Simulation summary

| formula | case | functional | remark | E(TS) − E(free molecule) − E(empty glass) [eV] | activation energy relative to the molecule's lowest-energy state next to the bond [eV] |
|---|---|---|---|---|---|
| compacted SiO2 glass | reaction Si-O + HF → Si-F + H-O of one molecule with one Si-O bond, at one 1.65 Å bond picked for a low transition state, with the attacked Si bonded to 4 O, and the leaving O to 2 Si at an angle of 123° to the bond | rev-vdW-DF2 on r2SCAN+rVV10 geometries | barely checked against measurements; the glass is a bond-switching model; probably about 0.2 eV too low, to judge by coupled cluster on molecules | 0.41 | 0.61 |